First-principles data

AlCl3 adsorbate on Al-terminated RuAl(100) bearing 5.6 Cl atoms nm⁻², supercell area of 1.07 nm² by RPBE//rev-vdW-DF2 (remark: the same calculation in rev-vdW-DF2 missed its lab check on clean surfaces; the search may have missed a lower arrangement of the layer) => chemisorption or physisorption energy (negative if bound) -0.46 eV, E_ads − E_ads(clean surface), positive if weaker 1.22 eV
amorphous In-Ga-Zn-O (In:Ga:Zn = 3:1:1), O atom (bonded to 3 In and 1 Zn; 2.79 Å from the defect) at an O vacancy with one H 2.9 Å away (charge -1; as H on metal; the missing O was bonded to 2 In, 1 Ga and 1 Zn; the metals nearest to the vacant site are In at 1.4 Å, Ga at 1.7 Å, In at 2.5 Å, Zn at 2.5 Å and In at 3.6 Å) by HSE06 on r²SCAN geometries (remark: such values missed their lab check; a learned potential made the glass; metals trap two of the electrons, and in HSE06 such forms are almost never as stable as charge +1) => ¹⁷O QCC (C_Q) 3.04 MHz